DFT results

| compound | space group | system | functional | remark | result |
|---|---|---|---|---|---|
| non-crystalline InGaZnO$_4$ formed by cooling at 270 kelvin per picosecond | - | In atom (bonded to 5 O; to 6 O without the defect; 2.98 Å from the defect) at interstitial H (charge +1; as a hydroxyl; nearest metals Zn at 2.3 Å, In at 2.6 Å, Ga at 2.6 Å, Zn at 2.7 Å and In at 3.0 Å) | HSE06 on r²SCAN geometries | such values missed their lab check, which had only other elements; a learned potential made the glass; the sign means little, as η is near 1 | ¹¹⁵In quadrupolar coupling constant C_Q 172 MHz |
| Si(100)-2×1:H, with a single H on every dimer atom | - | reaction Mo(CO)6 → Mo(CO)5* + CO, 1.18 nm² supercell, gas pressure 10 Pa | transition-state theory on r²SCAN+rVV10 | not checked against measurements | Arrhenius desorption energy E$_{des}$ of the gaseous product, T = 250 °C 0.11 eV; lg(A/s⁻¹), desorption of the gaseous product, T = 250 °C 14.0; log10 of the first-order rate constant for desorption of the gaseous product in s⁻¹ at 250 °C 12.9 |
| amorphous mixed oxide of indium, gallium and zinc in the atomic proportions 1:3:6 | - | O atom (bonded to 1 Ga and 2 Zn; to 1 Ga and 3 Zn without the defect; 2.97 Å from the defect) at interstitial H (charge +1; as a hydroxyl; nearest metals Zn at 2.5 Å, Zn at 2.7 Å, In at 2.7 Å, Zn at 2.7 Å and Ga at 2.8 Å) | r²SCAN | not checked against measurements; a learned potential made the glass; includes a lasting rearrangement of the glass; without the cell's charged background, about 0.2 eV higher per unit of positive charge; with the core hole its sign may differ | initial-state ΔBE(O 1s) vs. the O mean in the defect-free film -0.41 eV; O 1s binding energy shift in the initial-state approximation, relative to the same atom without the defect -0.12 eV |
| reaction Al(N(CH3)2)(C2H5)2* → Al(N(CH3)2)(C2H5)* + C2H5* on Al-terminated Al3Ti(110) | - | - | harmonic transition-state theory on rev-vdW-DF2 | this method missed its lab check on barriers; the saddle is mainly another motion than the bond's breaking | log10 of the rate constant of the forward reaction in s⁻¹ at 200 °C 9.7; log10 of the rate constant of the forward reaction in s⁻¹ at 300 °C 10.0; log10 of the rate constant of the forward reaction in s⁻¹ at 400 °C 10.3; 300 °C reverse rate constant per site at unit coverages, log10(k/s⁻¹) 7.7; log10 of the reactive sticking probability at 300 °C 0.0 |
| TiI4 adsorbed on the N/Ti termination of TiN(100) | - | - | rev-vdW-DF2 | this method missed its lab check on binding energies; an adsorbed state has a lower form, perhaps behind a barrier | harmonic ΔG$_{ads}$ at 200 °C, 10 Pa -0.59 eV; harmonic ΔG$_{ads}$ at 300 °C, 10 Pa -0.32 eV; harmonic ΔG$_{ads}$ at 400 °C, 10 Pa -0.06 eV |
| clean (-111) face of ZrO$_2$ in the monoclinic phase | - | surface O atom (bonded to 2 Zr, and to Si of the adsorbate; 0.2 Å above the adsorbate-free surface's top heavy atom) beside reacted SiH2I2 (split into H2ISi (on O and Zr) and I (on Zr)), coverage 0.75 × 10¹⁴ cm⁻² | r²SCAN ΔSCF on r²SCAN+rVV10 geometries | its lab check passed, but had no case like this; other products may be lower | E$_B$(O 1s) (adsorbate-free surface E$_{vac}$ = 0, calibrated to one experimental line) 536.37 eV; binding energy offset of the oxygen 1s photoemission peak from the substrate's own peak 1.22 eV; initial-state term of ΔE$_B$(O 1s) relative to the substrate line 0.51 eV; screening component of the substrate-referenced oxygen 1s binding-energy shift 0.71 eV |
| gaseous Ga(allyl)Me2⁻ | - | doublet, anion of: (allyl)dimethylgallium | ωB97X-D3(BJ) | - | shortest Ga–C bond length (central atom to ligand) 2.034 Å; longest center-to-ligand Ga–C distance 3.742 Å; C-Ga-C bond angle 111 °; smallest C-Ga-allyl angle 91 degrees; largest C-Ga-allyl angle 98 degrees |
| N substituting for O at the 180° domain wall on (100) in ferroelectric orthorhombic (Pca2_1) Hf$_{0.5}$Zr$_{0.5}$O$_2$ | - | with the tetragonal pattern reversed and the polar layers in register, cations ordered in planes that alternate along c, charge -1, defect at (0.25, 0.25, 0.25) of the non-polar parent's cell, 4-fold O site, one defect per 51 Å² of wall | PBEsol on r²SCAN+rVV10 geometries | not checked against measurements; a lower state, in which the wall leaves or distant rows reverse, isn't counted; uncorrected for its images' field, which can attract the wall | energy of attraction between the defect and the domain wall (negative if they repel) -0.017 eV |
| lone potassium atom on a free-standing one-layer 1H-TaS$_2$ membrane with one vacant S column (two S atoms missing) | - | at its adsorption site | rev-vdW-DF2 | the same calculation in r2SCAN+rVV10 missed its lab check | out-of-plane distance from the centre plane of the sheet 3.31 Å |
| bare Rh(111) | - | C atom (in C2H5Zn; bonded to 3 H and C) of the adsorbed product of the step ZnEt2 → ZnEt* + Et*, coverage 1.01 per nm² | r²SCAN ΔSCF on r²SCAN+rVV10 geometries | not checked against measurements; the product may have lower forms | shift in carbon 1s binding energy from that of C bonded to 3 H and C in diethylzinc (DEZ) vapor, once the pre-adsorption surface work function is added -1.25 eV; initial-state part of the C 1s shift (relative to C bonded to 3 H and C in gaseous ZnEt2, after adding the adsorbate-free surface's work function) 0.59 eV; final-state (screening) part of the C 1s shift (relative to C bonded to 3 H and C in gaseous ZnEt2, after adding the adsorbate-free surface's work function) -1.84 eV |
| a-HfO$_2$ (6.7 OH/nm²) | - | reaction O-H* + HfCl4 → O-HfCl3* + HCl at a full inhibitor layer of bis(dimethylamino)dimethylsilane (bound by SiMe2(NMe2)2 + H* → SiC4H12N* + C2H7N; 1.7 per nm²), less one molecule per cell,, 1.19 nm² periodic slab model | optB88-vdW//r²SCAN+rVV10 | not checked against measurements; one patch of a glass that a learned potential made | energy of the separated products relative to the separated reactants -1.23 eV |
| Al$_3$Ni$_2$ | P-3m1, trigonal | silicon replacing aluminum (Si$_{Al}$), Al site, Wyckoff position 2d | r²SCAN | - | relaxation volume in a 180-site supercell -3.4 Å^3; shortest defect–Ni distance 2.36 Å; Bader charge of the Si defect atom -0.20 e |